DFT results

With HSE06 hybrid DFT, we obtain for AgAl₅ (No. 12) (cell parameters taken from NiAl₅) an average DOS within approximately ±0.2 eV of the Fermi level of 0.304 states/eV per atom.
Calculations on AsAuPt₆ (No. 225) (cell parameters taken from Pt₆AuSb) with DFT (PBEsol) yield an average DOS within approximately ±0.2 eV of the Fermi level of 0.982 states/eV per atom.
With rSCAN, we obtain for Pd₅Zn (No. 189) an average DOS within approximately ±0.2 eV of the Fermi level of 1.338 states/eV per atom.
Calculations on Ni₆TaV (No. 65) (uniaxial strain ε = +3% along [100]) with optB88-vdW yield an average DOS within approximately ±0.2 eV of the Fermi level of 0.577 states/eV per atom.